First-principles data

We ran r²SCAN on Al on La's site next to interstitial H in hexagonal La2O3 (P-3m1) (charge -1, Cs symmetry, local vibrational mode: the 2nd highest of 7) and found that its mode kinetic energy fraction on the defect H is 0.93 and its polar angle θ of the displacement relative to c (defect H) is 67 degrees.
When GaP:Al (F-43m, N_Al = 7.7×10²⁰ cm⁻³, 3.12% of Ga sites) (periodic array of neutral dopants, at the undoped r2SCAN lattice, no spin-orbit coupling) is calculated with HSE06 on r²SCAN geometries (remark: not checked against measurements), the number of free carriers each dopant contributes to the host bands is 0.00, the computed undoped host band gap is 2.262 eV and the computed bandgap from the top of the filled bands to the bottom of the empty bands in the doped cell, on the sampled k-mesh is 2.265 eV.